Simulation summary

Crystal & Space group & Functional & Result \\
\hline
orthorhombic Nd₂InTe & Cmcm, No. 63 & r²SCAN+rVV10 & volume 31.2 Å³/atom \\
tetragonal YCoBN & P4/nmm, No. 129 & r²SCAN & formation enthalpy -1.15 eV atom⁻¹ \\